Crystal; Case; Method; Remark; Mean optical dielectric constant
Al,F-codoped t-HfO2 (P42/nmc) with 6.25% Al on the cation sublattice and 3.12% F on the anion sublattice; stress-free, one quasi-random Hf30Al2O62F2 cell; r2SCAN+rVV10; "not checked against measurements; the cell is held, and may deform if free"; 4.60
polar orthorhombic (Pca21) Hf0.5Zr0.5O2 with Sm on 12.5% of the cation sites and compensating vacancies on 3.12% of the O sites; stress-free, one quasi-random Hf14Zr14Sm4O62 cell; r2SCAN+rVV10; "not checked against measurements; the polar phase is strongly distorted"; 4.79
Lu-doped monoclinic Hf0.5Zr0.5O2 (P21/c) with Lu on 18.8% of cation sites and charge-compensating vacancies on 4.69% of O sites; stress-free, one quasi-random Hf13Zr13Lu6O61 cell; r2SCAN+rVV10; "not checked against measurements; the monoclinic phase is strongly distorted"; 4.52
P42/nmc-phase Hf0.75Zr0.25O2 with 6.25% O-site vacancies left uncompensated; stress-free, one quasi-random Hf24Zr8O60 cell; LDA; "not checked against measurements; the cell is held, and may deform if free; the gap is narrow, which makes responses unsure"; 6.62
Al,Ce-codoped t-HfO2 (P42/nmc) with 12.5% Al and 6.25% Ce on the cation sublattice and 3.12% of O sites vacant for charge compensation; stress-free, one quasi-random Hf26Al4Ce2O62 cell; r2SCAN+rVV10; "not checked against measurements; the tetragonal cell is distorted, and is tetragonal only on average"; 4.64
t-ZrO2:Gd (P42/nmc) with 6.25% Gd on the cation sublattice and 1.56% charge-compensating V_O on the O sublattice; clamped to the polar phase's (001) plane at -1% biaxial strain, in its own lowest orientation, one quasi-random Zr30Gd2O63 cell; LDA; not checked against measurements; 5.51
polar orthorhombic (Pca21) HfO2 with Be on 6.25% of the cation sites and compensating vacancies on 3.12% of the O sites; stress-free, one quasi-random Hf30Be2O62 cell; HSE; not checked against measurements; 4.27
La,Gd-codoped polar orthorhombic (Pca2_1) HfO2 with La on 6.25% and Gd on 6.25% of the cation sites and compensating vacancies on 3.12% of the O sites; stress-free, one quasi-random Hf28La2Gd2O62 cell; r2SCAN+rVV10; not checked against measurements; 4.64
lanthanum and tantalum co-doped tetragonal-phase Hf0.5Zr0.5O2 (P42/nmc), at 12.5% and 12.5% of cation sites, respectively; stress-free, one quasi-random Hf12Zr12La4Ta4O64 cell; r2SCAN+rVV10; "not checked against measurements; the tetragonal cell is distorted, and is tetragonal only on average; the atoms moved further after the cell was relaxed, which leaves some stress"; 4.93
P21/c monoclinic ZrO2 with cation-site Sc (3.12%) and anion-site F (1.56%); stress-free, one quasi-random Zr31ScO63F cell; r2SCAN+rVV10; not checked against measurements; 4.85
polar orthorhombic (Pca21) ZrO2 with Sc on 3.12% of the cation sites and Nb on 3.12% of the cation sites; stress-free, one quasi-random Zr30ScNbO64 cell; r²SCAN; not checked against measurements; 5.08
t-HfO2:La (P42/nmc) with 6.25% La on the cation sublattice and 1.56% charge-compensating V_O on the O sublattice; stress-free, one quasi-random Hf30La2O63 cell; r²SCAN; "not checked against measurements; the tetragonal cell is distorted, and is tetragonal only on average"; 4.69
ZrO2:Y,Ta (6.25 and 6.25 cat%, respectively) in the monoclinic P21/c phase; stress-free, one quasi-random Zr28Y2Ta2O64 cell; LDA; not checked against measurements; 5.29
polar o-phase HfO2 with Ce on 12.5% of cation sites, the dopants occupying neighbouring cation planes one after another, perpendicular to the Pca2_1 c axis; stress-free, Hf28Ce4O64 cell; r2SCAN+rVV10; not checked against measurements; 5.02
La,Ge-codoped polar orthorhombic (Pca2_1) Hf0.5Zr0.5O2 with La on 6.25% and Ge on 3.12% of the cation sites and compensating vacancies on 1.56% of the O sites; stress-free, one quasi-random Zr15Hf14La2GeO63 cell; r²SCAN; not checked against measurements; 4.79
ZrO2 in the P21/c phase with Ge/(total cations) = 12.5% and the dopants filling adjacent cation sheets one at a time perpendicular to the polar cell's a axis; stress-free, Zr28Ge4O64 cell; HSE; not checked against measurements; 4.49